Simulation summary

According to r²SCAN+rVV10, HINpTe (space group R3m, No. 160) has a principal EFG component V$_{zz}$ at the H site of -0.47 ×10²¹ V/m², a (V$_{xx}$ − V$_{yy}$)/V$_{zz}$ at the H site of 0.00, a H quadrupolar coupling constant C$_Q$ (absolute value) of 0.032 MHz, a highest-frequency H NQR line of 0.024 MHz, a principal EFG component V$_{zz}$ at the Te site of -14.4 ×10²¹ V/m² and a (V$_{xx}$ − V$_{yy}$)/V$_{zz}$ at the Te site of 0.01. At the r²SCAN level, CaVNiP2 (space group I-4m2) shows a principal EFG component V$_{zz}$ at the Ca site of -1.00 ×10²¹ V/m², a (V$_{xx}$ − V$_{yy}$)/V$_{zz}$ at the Ca site of 0.00, a Ca quadrupolar coupling constant C$_Q$ (absolute value) of 0.982 MHz, a highest-frequency Ca NQR line of 0.210 MHz, a principal EFG component V$_{zz}$ at the V site of 2.43 ×10²¹ V/m² and a (V$_{xx}$ − V$_{yy}$)/V$_{zz}$ at the V site of 0.00. According to r²SCAN+U+rVV10, TlCuMnCl6 (space group C2) has a principal EFG component V$_{zz}$ at the Mn site of -1.60 ×10²¹ V/m², a (V$_{xx}$ − V$_{yy}$)/V$_{zz}$ at the Mn site of 0.23, a Mn quadrupolar coupling constant C$_Q$ (absolute value) of 12.8 MHz and a highest-frequency Mn NQR line of 3.79 MHz. According to r²SCAN, CaF$_6$Sn$_2$ (space group C2/c, No. 15) has a principal EFG component V$_{zz}$ at the Ca site of -1.38 ×10²¹ V/m², a (V$_{xx}$ − V$_{yy}$)/V$_{zz}$ at the Ca site of 0.76, a Ca quadrupolar coupling constant C$_Q$ (absolute value) of 1.36 MHz, a highest-frequency Ca NQR line of 0.274 MHz, a principal EFG component V$_{zz}$ at the Sn site of -19.0 ×10²¹ V/m² and a (V$_{xx}$ − V$_{yy}$)/V$_{zz}$ at the Sn site of 0.27. According to r²SCAN, C$_2$Na$_2$Pd (space group P$\bar{3}$m1, No. 164) has a principal EFG component V$_{zz}$ at the Na site of 1.14 ×10²¹ V/m², a (V$_{xx}$ − V$_{yy}$)/V$_{zz}$ at the Na site of 0.00, a Na quadrupolar coupling constant C$_Q$ (absolute value) of 2.87 MHz, a highest-frequency Na NQR line of 1.44 MHz, a principal EFG component V$_{zz}$ at the C site of -5.12 ×10²¹ V/m² and a (V$_{xx}$ − V$_{yy}$)/V$_{zz}$ at the C site of 0.00. At the r²SCAN+rVV10 level, C$_6$H$_3$ClF$_5$N (space group P$\bar{1}$, No. 2) shows a principal EFG component V$_{zz}$ at the N site of 4.03 ×10²¹ V/m², a (V$_{xx}$ − V$_{yy}$)/V$_{zz}$ at the N site of 0.13, a N quadrupolar coupling constant C$_Q$ (absolute value) of 1.99 MHz, a highest-frequency N NQR line of 1.56 MHz, a principal EFG component V$_{zz}$ at the Cl site of 1.83 ×10²¹ V/m² and a (V$_{xx}$ − V$_{yy}$)/V$_{zz}$ at the Cl site of 0.99. At the r²SCAN level, BaCr$_4$S$_7$ (space group P2$_1$/c, No. 14) shows a principal EFG component V$_{zz}$ at the Ba site of 5.06 ×10²¹ V/m², a (V$_{xx}$ − V$_{yy}$)/V$_{zz}$ at the Ba site of 0.18, a Ba quadrupolar coupling constant C$_Q$ (absolute value) of 28.9 MHz and a highest-frequency Ba NQR line of 14.5 MHz. According to r²SCAN+rVV10, BaBi$_4$Cl$_2$O$_6$ (space group I4/mmm, No. 139) has a principal EFG component V$_{zz}$ at the Ba site of -29.1 ×10²¹ V/m², a (V$_{xx}$ − V$_{yy}$)/V$_{zz}$ at the Ba site of 0.00, a Ba quadrupolar coupling constant C$_Q$ (absolute value) of 166 MHz, a highest-frequency Ba NQR line of 83.0 MHz, a principal EFG component V$_{zz}$ at the Cl site of -4.16 ×10²¹ V/m² and a (V$_{xx}$ − V$_{yy}$)/V$_{zz}$ at the Cl site of 0.00. According to r²SCAN, MgPt2RhO6 (space group Cmmm) has a principal EFG component V$_{zz}$ at the Mg site of 2.35 ×10²¹ V/m², a (V$_{xx}$ − V$_{yy}$)/V$_{zz}$ at the Mg site of 0.35, a Mg quadrupolar coupling constant C$_Q$ (absolute value) of 11.3 MHz, a highest-frequency Mg NQR line of 3.32 MHz, a principal EFG component V$_{zz}$ at the Rh site of 6.81 ×10²¹ V/m² and a (V$_{xx}$ − V$_{yy}$)/V$_{zz}$ at the Rh site of 0.48. At the r²SCAN level, As$_3$GaLa$_2$Rh$_4$ (space group P$\bar{4}$m2, No. 115) shows a principal EFG component V$_{zz}$ at the La site of -3.00 ×10²¹ V/m², a (V$_{xx}$ − V$_{yy}$)/V$_{zz}$ at the La site of 0.32, a La quadrupolar coupling constant C$_Q$ (absolute value) of 14.9 MHz, a highest-frequency La NQR line of 3.17 MHz, a principal EFG component V$_{zz}$ at the Ga site of -5.81 ×10²¹ V/m² and a (V$_{xx}$ − V$_{yy}$)/V$_{zz}$ at the Ga site of 0.00. At the r²SCAN+rVV10 level, Rb$_3$S$_8$TiY$_3$ (space group R$\bar{3}$m, No. 166) shows a principal EFG component V$_{zz}$ at the Ti site of 0.181 ×10²¹ V/m², a (V$_{xx}$ − V$_{yy}$)/V$_{zz}$ at the Ti site of 0.00, a Ti quadrupolar coupling constant C$_Q$ (absolute value) of 1.08 MHz and a highest-frequency Ti NQR line of 0.231 MHz. At the r²SCAN level, Ca$_3$MgPd$_4$ (space group P4/mmm, No. 123) shows a principal EFG component V$_{zz}$ at the Mg site of 0.23 ×10²¹ V/m², a (V$_{xx}$ − V$_{yy}$)/V$_{zz}$ at the Mg site of 0.00, a Mg quadrupolar coupling constant C$_Q$ (absolute value) of 1.11 MHz and a highest-frequency Mg NQR line of 0.333 MHz. At the r²SCAN level, Ag2HgGeF8 (space group P2/m) shows a principal EFG component V$_{zz}$ at the Ag site of 1.14 ×10²¹ V/m², a (V$_{xx}$ − V$_{yy}$)/V$_{zz}$ at the Ag site of 0.64, a principal EFG component V$_{zz}$ at the Ge site of -1.44 ×10²¹ V/m², a (V$_{xx}$ − V$_{yy}$)/V$_{zz}$ at the Ge site of 0.88, a Ge quadrupolar coupling constant C$_Q$ (absolute value) of 6.84 MHz and a highest-frequency Ge NQR line of 1.06 MHz. At the r²SCAN level, Ba$_3$InRh (space group C2/m, No. 12) shows a principal EFG component V$_{zz}$ at the Rh site of 4.48 ×10²¹ V/m², a (V$_{xx}$ − V$_{yy}$)/V$_{zz}$ at the Rh site of 0.29, a principal EFG component V$_{zz}$ at the In site of -7.98 ×10²¹ V/m², a (V$_{xx}$ − V$_{yy}$)/V$_{zz}$ at the In site of 0.61, an In quadrupolar coupling constant C$_Q$ (absolute value) of 149 MHz and a highest-frequency In NQR line of 24.0 MHz. At the r²SCAN+rVV10 level, BaBr$_4$KLi (space group P2$_1$/m, No. 11) shows a principal EFG component V$_{zz}$ at the K site of -1.09 ×10²¹ V/m², a (V$_{xx}$ − V$_{yy}$)/V$_{zz}$ at the K site of 0.50, a K quadrupolar coupling constant C$_Q$ (absolute value) of 1.59 MHz, a highest-frequency K NQR line of 0.827 MHz, a principal EFG component V$_{zz}$ at the Li site of -0.034 ×10²¹ V/m² and a (V$_{xx}$ − V$_{yy}$)/V$_{zz}$ at the Li site of 0.35. At the r²SCAN level, Li3Pt2Si (space group I41/amd) shows a principal EFG component V$_{zz}$ at the Si site of 1.61 ×10²¹ V/m² and a (V$_{xx}$ − V$_{yy}$)/V$_{zz}$ at the Si site of 0.00.